{"compound": "SnNi₂Zr", "space_group": "P6₃/mmc", "system": "(10-10) slab, 7.3 Å film", "method": "HSEsol", "remark": "doubtful: it includes the strain energy of another functional's geometry", "specific surface energy [J/m2]": 2.30}